At the rVV10 level, a sheet of ZnPS3 (R-3) (2 layers) shows an energy of cleavage of 0.4 J m-2.